At the r²SCAN level, hexagonal gallium mononitride [P63mc] (wurtzite phase, (10-10) biaxial tension, equal in-plane strains, zero stress normal to the plane) shows a perpendicular strain ε⊥ at an in-plane biaxial strain of 12% of -5.7 %.
According to r²SCAN, Mo [Im-3m] (in biaxial tension in (110), equal strains in the plane, free along its normal) has a perpendicular strain ε⊥ at an in-plane biaxial strain of 10% of -9.8 %, a perpendicular strain ε⊥ at an in-plane biaxial strain of 11% of -11.3 % and a perpendicular strain ε⊥ at an in-plane biaxial strain of 12% of -12.8 %.
According to r²SCAN, cubic elemental tantalum [Im-3m] (sheared along [001] on (110), cell otherwise free to relax) (remark: past the first instability in r2SCAN) has a strain normal to the shear plane at 38.5% shear strain of 11.8 %.
At the r²SCAN level, SiO2 [P3121] (α-quartz structure, in shear on (11-20) along [0001], other stresses relaxed) (remark: the indices depend on the axes' setting, which may be turned 180° about c from the usual one) shows a strain normal to the shear plane at 1.4% shear strain of 0.0 %, a strain normal to the shear plane at 3.5% shear strain of 0.1 %, a strain normal to the shear plane at 7% shear strain of 0.3 %, a strain normal to the shear plane at 8.8% shear strain of 0.7 %, a strain normal to the shear plane at 9.6% shear strain of 1.2 % and a strain normal to the shear plane at 10.1% shear strain of 1.7 %.
According to r²SCAN, an ordered alloy formed by replacing 1 out of every 8 In atoms with Ga in indium monophosphide [F-43m] (In7GaP8 (F-43m), uncharged cell, pure shear stress on (111) along [11-2], other stresses zero) has a strain normal to the shear plane at 1.4% shear strain of 0.0 %, a strain normal to the shear plane at 3.5% shear strain of 0.0 %, a strain normal to the shear plane at 7% shear strain of 0.0 %, a strain normal to the shear plane at 10.5% shear strain of 0.0 %, a strain normal to the shear plane at 14% shear strain of 0.0 % and a strain normal to the shear plane at 17.5% shear strain of -0.2 %.
At the r²SCAN level, cubic elemental silicon [Fd-3m] ((111) biaxial tension, equal in-plane strains, zero out-of-plane normal stress) shows a perpendicular strain ε⊥ at an in-plane biaxial strain of 12% of -3.5 %, a perpendicular strain ε⊥ at an in-plane biaxial strain of 14% of -3.9 %, a perpendicular strain ε⊥ at an in-plane biaxial strain of 16% of -4.5 %, a perpendicular strain ε⊥ at an in-plane biaxial strain of 18% of -4.8 %, a perpendicular strain ε⊥ at an in-plane biaxial strain of 20% of -5.2 % and a perpendicular strain ε⊥ at an in-plane biaxial strain of 22% of -5.7 %.
According to r²SCAN, cubic carbon [Fd-3m] ((111) biaxial tension, equal in-plane strains, zero out-of-plane normal stress) has a perpendicular strain ε⊥ at an in-plane biaxial strain of 12% of -0.9 %, a perpendicular strain ε⊥ at an in-plane biaxial strain of 14% of -1.0 %, a perpendicular strain ε⊥ at an in-plane biaxial strain of 16% of -1.1 %, a perpendicular strain ε⊥ at an in-plane biaxial strain of 18% of -1.2 %, a perpendicular strain ε⊥ at an in-plane biaxial strain of 20% of -1.3 % and a perpendicular strain ε⊥ at an in-plane biaxial strain of 22% of -1.4 %.
According to r²SCAN, Ge [Fd-3m] (in biaxial tension in (111), equal strains in the plane, free along its normal) has a perpendicular strain ε⊥ at an in-plane biaxial strain of 24% of -7.7 %.
According to r²SCAN, cubic metallic silver [Fm-3m] (sheared along [11-2] on (111), cell otherwise free to relax) has a strain normal to the shear plane at 1.4% shear strain of 0.0 %, a strain normal to the shear plane at 3.5% shear strain of 0.1 %, a strain normal to the shear plane at 7% shear strain of 0.2 %, a strain normal to the shear plane at 10.5% shear strain of 0.4 %, a strain normal to the shear plane at 12.2% shear strain of 0.5 % and a strain normal to the shear plane at 14% shear strain of 0.6 %.
According to r²SCAN, monoclinic gallium sesquioxide [C2/m] (β-Ga2O3 type, a > c > b, monoclinic angle 104°, pure shear stress on the (001) plane in the [010] direction) has a strain normal to the shear plane at 14% shear strain of 0.2 %.
According to r²SCAN, Ir [Fm-3m] (in biaxial tension in (111), equal strains in the plane, free along its normal) (remark: past the first instability in r2SCAN) has a perpendicular strain ε⊥ at an in-plane biaxial strain of 8% of -4.0 %, a perpendicular strain ε⊥ at an in-plane biaxial strain of 10% of -5.1 %, a perpendicular strain ε⊥ at an in-plane biaxial strain of 12% of -6.4 %, a perpendicular strain ε⊥ at an in-plane biaxial strain of 13% of -7.1 %, a perpendicular strain ε⊥ at an in-plane biaxial strain of 14% of -7.8 % and a perpendicular strain ε⊥ at an in-plane biaxial strain of 16% of -9.5 %.
At the r²SCAN level, cubic gold [Fm-3m] (sheared along [11-2] on (111), cell otherwise free to relax) shows a strain normal to the shear plane at 17.5% shear strain of 2.4 %.